AlGa3Se4 in C2 / r²SCAN / ⟨d⟩ from the Se site to its 4 NNs: 2.648 angstrom
Sc$_2$Se$_3$ in C2/c / r²SCAN / ⟨d⟩ from the Se site to its 4 NNs: 2.704 angstrom